Cu2 W1 (P6/mmm, No. 191) | EAM (force field) (remark: without LO-TO splitting) | highest zone-center phonon: 247 cm-1
Ti2O (P42/mnm), on the lattice of Zr2O | r²SCAN | resistivity times mean free path, ρλ (along c): 13.88 10⁻¹⁶ Ω m²
MgRuO4 (Pnc2), +0.8% biaxial strain in the (001) plane | r²SCAN | longest distance from Mg to its first shell of neighbours: 2.099 Å | strain normal to the (001) plane: -0.877 %
CuNiSn (P42/mmc) | PET-OMat-S (machine-learned potential) | bulk modulus: 110 GPa
Fe5 Hf1 (F-43m, No. 216), at p = 2.5 GPa | r²SCAN (remark: without LO-TO splitting) | highest zone-center phonon: 420 cm-1
Ge1 Si1 Ti1 (C2/m, No. 12) | HISS | calculated band gap: 0.00 eV
LaNi2In (R-3m) | r2SCAN+SOC | density of states within about 0.2 eV of the Fermi level: 0.714 states/eV per atom | mean Fermi velocity: 4.018 10⁵ m/s
zinc-blende AlAs | GGA-PBEsol | mean lattice thermal conductivity at 300 K: 73.53 W/(m K) | mean lattice thermal conductivity at 300 K with a single isotope of each element: 73.53 W/(m K) [observed: thermal conductivity = 84 W/(m K) (bulk, approximate value)]
Bi1 Sb1 Se1 Te2 (P2/m, No. 10) | optB88-vdW | bulk modulus: 30 GPa
B4 N1 P2 Sb1 (P3m1, No. 156) | GGA-PBEsol (remark: without LO-TO splitting) | highest zone-center phonon: 915 cm-1
InTiGa2 (P4/mmm) | r²SCAN | volume: 17.4 Å³/atom
Ca3 Li2 P4 Zn2 (P-3m1, No. 164) | mBEEF | calculated smallest direct gap: 1.174 eV
Mg1 Sc2 Ti1 (P4/mmm, No. 123) | GGA-PBEsol | elastic constant C13: 49.77 GPa | elastic constant C33: 84.68 GPa | elastic constant C44: 58.11 GPa | Poisson's ratio (Hill average): 0.262 | longitudinal speed of sound in a polycrystal: 5.823 km/s | transverse speed of sound in a polycrystal: 3.308 km/s
Ca4 Pb1 Sn1 Te6 (C2/m, No. 12) | optPBE-vdW (remark: doubtful) | electron effective mass: 0.15 m_e
zinc-blende Sn₀.₅Ge₀.₅, at p = 1.5 GPa | GGA-PBEsol | volume: 27.8 Å³/atom
Ir1 Mg6 Pd2 (P-3m1, No. 164) | GGA-PBEsol | volume: 17.0 Å³/atom